First-principles data

## CaZnO2 [#152]
MACE-MPA-0 (machine-learned potential) results
elastic modulus C44: 26.51 GPa
Poisson's ratio ν_H in the Hill approximation: 0.394
v_L (polycrystal): 5.652 km/s
shear sound speed (polycrystalline): 2.362 km/s
Debye temperature from elastic wave velocities: 326.9 K

## Sn2Pb2SSe3 [R3m]
MACE-MPA-0 (machine-learned potential) results
elastic modulus C44: 25.78 GPa
Poisson's ratio ν_H in the Hill approximation: 0.322
v_L (polycrystal): 3.202 km/s
shear sound speed (polycrystalline): 1.641 km/s
Debye temperature from elastic wave velocities: 179.7 K

## MgNi2Al [P4/mmm]
MACE-MPA-0 (machine-learned potential) results
elastic modulus C44: 84.48 GPa
Poisson's ratio ν_H in the Hill approximation: 0.298
v_L (polycrystal): 5.810 km/s
shear sound speed (polycrystalline): 3.115 km/s
Debye temperature from elastic wave velocities: 440.4 K

## CaVO2H [#123]
SevenNet-l3i5 (machine-learned potential) results
remark: not the ground state; doubtful: it relaxed to a cell whose proportions differ from the given one's by over 8%
elastic modulus C44: 22.05 GPa
Poisson's ratio ν_H in the Hill approximation: 0.387
v_L (polycrystal): 7.555 km/s
shear sound speed (polycrystalline): 3.239 km/s
Debye temperature from elastic wave velocities: 485.6 K

## Hg3Cd5S5Se3 [P3m1]
Stillinger-Weber (force field) results
elastic modulus C44: 27.68 GPa
Poisson's ratio ν_H in the Hill approximation: 0.277
v_L (polycrystal): 4.005 km/s
shear sound speed (polycrystalline): 2.225 km/s
Debye temperature from elastic wave velocities: 249.0 K

## B2CSe [#122]
PET-OMAD-S (machine-learned potential) results
elastic modulus C44: 212.0 GPa
Poisson's ratio ν_H in the Hill approximation: 0.147
v_L (polycrystal): 9.585 km/s
shear sound speed (polycrystalline): 6.163 km/s
Debye temperature from elastic wave velocities: 944.3 K

## BaPtPb3 [#107]
DFT (PBEsol) results
elastic modulus C44: 13.76 GPa
Poisson's ratio ν_H in the Hill approximation: 0.372
v_L (polycrystal): 2.697 km/s
shear sound speed (polycrystalline): 1.219 km/s
Debye temperature from elastic wave velocities: 132.8 K

## La6Pb3O2 [I4/mmm]
MACE-MPA-0 (machine-learned potential) results
elastic modulus C44: 18.42 GPa
Poisson's ratio ν_H in the Hill approximation: 0.310
v_L (polycrystal): 3.186 km/s
shear sound speed (polycrystalline): 1.673 km/s
Debye temperature from elastic wave velocities: 179.5 K